Calculated properties

With r2SCAN ΔSCF on r2SCAN+rVV10 geometries, we obtain for a surface Al atom (bonded to 5 O; 2.4 Å below the adsorbate-free surface's top heavy atom) beside intact adsorbed ZrCl4 on clean amorphous Al2O3 (coverage 0.90 per nm²) (remark: its lab check passed, but had no case like this; one small patch, and a learned potential made the glass; its calibration, in a metal, may not carry over; at best metastable, as a reacted form is lower) a binding energy Eb of the aluminum 2p3/2 level with respect to the vacuum level of the surface without adsorbates (calibrated to one measured line) of 80.29 eV.